Computed values

| compound | space group | case | method | remark | harmonic mean of the directional hole effective masses [m0] |
|---|---|---|---|---|---|
| monoclinic Cd2SeSO8 | Pm, no. 6 | (001) biaxial strain, ε = -1% | DFT-PBE | doubtful | 2.232 |
| Mg2GeSiO6 | Cc | +3.6% uniaxial strain along [010] | TPSS | doubtful | 4.146 |
| PbTi2SnO6 | P4/mmm | - | DFT-PBEsol | - | 0.388 |
| orthorhombic Al2B2N3P | Pmm2, no. 25 | at 0.5 GPa | SCAN | doubtful | 0.971 |